Simulation summary

trimethylsilylated α-cristobalite SiO$_2$(101) (2.4 OSiMe3/nm², 2.4 OH/nm²), C atom (in CO2; bonded to 2 O, and to C of the surface) of reacted CO2 (turned into C2H3O2 (with CH3 from the slab, on Si)), adsorbed at an areal density of 0.61/nm² by r²SCAN ΔSCF on r²SCAN+rVV10 geometries (remark: not checked against measurements; one of several forms of this termination; other products may be lower) → initial-state part of the C 1s shift (relative to C bonded to 2 O in gaseous CO2) -1.21 eV
Ru(0001) with a quarter monolayer of atomic oxygen adsorbed at hcp hollows in a (2×2) arrangement, C atom (bonded to 3 H and N; one of 6 alike) of intact adsorbed SiH(NMe2)3, adsorbed at an areal density of 0.99/nm² by r²SCAN ΔSCF on r²SCAN+rVV10 geometries (remark: not checked against measurements; at best metastable, as a reacted form is lower) → initial-state part of the C 1s shift (relative to C bonded to 3 H and N in gaseous SiH(NMe2)3, after adding the adsorbate-free surface's work function) 1.81 eV